Computed values

formula & symmetry & case & functional & remark & result & experiment \\
\hline
triclinic scandium cobalt silicide Sc2Co2Si & #2 & neutral Si vacancy, 30-atom supercell, referenced to the pure elements & PET-OMat-S (machine-learned potential) & - & formation energy 3.54 eV & - \\
Ge2CSn3Si2 & Cm & - & PET-MAD-S 1.6 (machine-learned potential) & - & longitudinal speed of sound in a polycrystal 5.092 km/s; transverse speed of sound in a polycrystal 2.910 km/s; elastic Debye temperature 340.4 K & - \\
orthorhombic AuSbTe2 & #65 & neutral Au self-interstitial, calculated in a cell of 32 atoms & PBEsol & - & density of states within about 0.4 eV of the Fermi level 0.465 states/eV per atom & - \\
monoclinic Ti3Co4Zn intermetallic & #12 & - & PBEsol & - & volume 12.2 Å³/atom & - \\
Zr4C2SbAs & P-6m2 & neutral O interstitial, 32-atom cell, from the pure elements & MS0 & doubtful: it includes the strain energy of another functional's geometry & formation energy -1.93 eV & - \\
tetragonal cadmium tin telluride CdSn2Te3 & #139 & (100) surface, film thickness 6.6 Å & r2SCAN & - & density of states within about 0.2 eV of the Fermi level 0.362 states/eV per atom & - \\
orthorhombic Cd2HgSeTe2 & #36 & Bi on the Se site, 1 in every 6 substituted & HSE06 & - & computed widest gap near the Fermi level 0.477 eV; computed gap between filled and empty levels 0.000 eV & - \\
tetragonal TaW4 intermetallic & #87 & (100) surface, film thickness 17.8 Å & PBEsol & - & surface energy 3.93 J/m2 & - \\
fluorite-type PtSn2 & - & - & HISS & - & density of states within about 0.4 eV of the Fermi level 0.263 states/eV per atom & - \\
Nb2AsP & Cm & - & PET-MAD-S 1.6 (machine-learned potential) & - & volume 16.8 Å³/atom & - \\
BaAuAl6 & P4/mmm & neutral Au-on-Al antisite (5-fold site), 32-atom cell, from the pure elements & r2SCAN & - & formation energy -1.24 eV & - \\
rhombohedral Na2O6TeTi & #146 & - & RPA@r²SCAN & - & formation energy -2.12 eV/atom & - \\
orthorhombic Ag3AsSe4 & #31 & Bi on the As site, 1 in every 4 substituted & HISS & doubtful & computed widest gap near the Fermi level 0.915 eV & - \\
rhombohedral cesium tribromide (CsBr3) & #166 & S on the Br site (2-fold site), 1 in every 24 substituted & r2SCAN & - & lattice constant a 6.516 Å; lattice constant c 12.40 Å; mean distance from the doped site to its 2 nearest neighbours 2.446 Å; change in volume per atom -0.448 % & - \\
Ba3SnN & P63/mmc & (11-20) surface, 15.1 Å film & r2SCAN & - & mean distance to the nearest neighbour 2.859 Å; distance between the film's outermost nuclei 14.86 Å; shortest distance between two atoms 2.533 Å & - \\
monoclinic In5P3Sb2 & #5 & (100) surface, film thickness 14.5 Å & PBEsol & - & surface energy 0.71 J/m2 & - \\
HfNb2WC3 & R3m & Mo substituting for Nb (3-fold site), 1 in 14 & rev-vdW-DF2 & doubtful: it includes the strain energy of another functional's geometry & substitution energy 0.35 eV & - \\
hexagonal BaSrAg8Zn2 intermetallic & #187 & - & PBEsol & - & density of states within about 0.4 eV of the Fermi level 0.399 states/eV per atom; shear modulus (Hill average) 25.41 GPa; Young's modulus (Hill average) 68.24 GPa; elastic constant C11 101.0 GPa; elastic constant C12 47.28 GPa; elastic constant C13 59.57 GPa & - \\
Au3Sn2Ge2 & C2/m & (110) surface, 11.3 Å film & r²SCAN+SOC & - & work function 4.50 eV & - \\
hexagonal hafnium zirconium antimonide Hf2Zr3Sb3 & #193 & neutral H in an interstitial position, calculated in a cell of 32 atoms & optB88-vdW & - & density of states within about 0.4 eV of the Fermi level 0.757 states/eV per atom & - \\
Ni7Al3 & C2/m & neutral Al-on-Ni antisite (site 2 of 4), 30-atom cell & PBEsol & - & density of states within about 0.4 eV of the Fermi level 0.648 states/eV per atom & - \\
rhombohedral cadmium selenide (CdSe) & #160 & neutral Cd vacancy (site 3 of 3), calculated in a cell of 24 atoms & r²SCAN-L & doubtful: the moment doesn't fit the electron count, so bands are partly filled on this k-mesh & net spin moment of the cell 1.516 μB; largest spin moment on one atom 0.219 μB & - \\
wurtzite aluminum arsenide & - & - & PET-OMat-S (machine-learned potential) & - & elastic constant C44 34.45 GPa; Poisson's ratio (Hill average) 0.249; longitudinal speed of sound in a polycrystal 5.800 km/s; transverse speed of sound in a polycrystal 3.353 km/s; elastic Debye temperature 386.6 K & AlAs (F-43m): longitudinal speed of sound 5.7 km/s (approximate, derived from GaAs/AlAs superlattice line frequencies with elastic model, along growth axis, Raman folded acoustic phonons); AlAs (sphalerite, F-43m): Debye temperature 417 K; AlAs (zincblende, F-43m): Poisson's ratio 0.3 \\
tetragonal Ti2Ta2NbRu5 intermetallic & #123 & (101) surface, film thickness 12.0 Å & r2SCAN & - & work function 3.76 eV & - \\